Computed values

When Zr3HfLi2N6 (space group Cm) is calculated with hybrid DFT (HSE06), the theoretical smallest direct gap is 2.900 eV.